DFT results

Task: estimate the HISS result for Ir₂RhTe₃S₆ [C2/m] (remark: doubtful: the cell and its end members may not have kept one structure).
Answer: mixing enthalpy with respect to R3̄m RhTeS₂ and R3̄m IrTeS₂ 0.600 meV atom⁻¹